Compound; Space group; Case; Method; Theoretical band-gap energy [eV]
AuAg2S2; No. 139; (101) surface, film thickness 10.8 Å; vdW-DF-C09; 0.00